DFT results

Gd6PuO12 (No. 148) / r2SCAN+U / maximum local spin magnetic moment μ_spin within a sphere: 6.84 Bohr magnetons
Fe2Nb2O7 (No. 12) / r2SCAN+U / maximum local spin magnetic moment μ_spin within a sphere: 3.46 Bohr magnetons
RuNb3S6 (No. 182) / r²SCAN / maximum local spin magnetic moment μ_spin within a sphere: 0.24 Bohr magnetons / average spin splitting in the highest 1 eV of occupied states: 0.005 eV / average spin splitting in the lowest 1 eV of unoccupied states: 0.006 eV / max. current spin polarization P_max: 0.0 % / stabilization energy of the best altermagnetic state over the best competing magnetic state: 2.9 meV per magnetic atom
YMg2Cr3S8 (No. 166) / r²SCAN / maximum local spin magnetic moment μ_spin within a sphere: 2.80 Bohr magnetons